Simulation summary

r²SCAN run on Zr6SnSi2 in P4/ncc finished: density = 6.48 g/cm³, energy above competing phases = 60 meV/atom, cohesive energy = 5.89 eV/atom, states at Fermi level = 0.45 per eV per atom
r²SCAN run on HfWOs2 in Fm-3m finished: density = 19.27 g/cm³, energy above competing phases = 342 meV/atom, cohesive energy = 7.70 eV/atom, states at Fermi level = 1.14 per eV per atom